When a top Zn atom (originally bonded to 4 F and 1 O) carrying 2 C2H5 (the surface has 2 F fewer) on (10-10) surface of fluorinated wurtzite-type ZnO, 11.9 F atoms/nm² (1.34 nm² surface cell) is calculated with r2SCAN+rVV10 (remark: a state may be metastable; the surface is metastable, as it has a lower form), the q_Bader(Zn) is 0.86 e, the summed ligand Bader charge is -0.64 e, the Zn atom outward displacement is 1.46 Å and the CN of Zn to the surface (remaining bonds, excluding ligands) is 0.0.